O on N's site with added H near the interface of Si3N4 on the polar faces of GaN, 6.0 Å into the GaN from interface 2, the N face, (000-1), of GaN against Si3N4 | HSE06 (remark: one site in one model; not checked against measurements) | Eb (>0 bound) vs. interstitial H at 4.9 Å in GaN, EF = E_VBM(GaN): -0.33 eV | dissociation energy to interstitial H 4.9 Å inside the GaN, Fermi level at the middle of the GaN band gap: -0.33 eV | H binding energy, interstitial reference 4.9 Å into the GaN (positive = bound), n-type limit with EF at the GaN CBM: 0.83 eV